Calculated properties

GGA-PBEsol predicts that BaIn2Te4 (space group P4/nbm) has a V/N of 36.2 A^3/atom.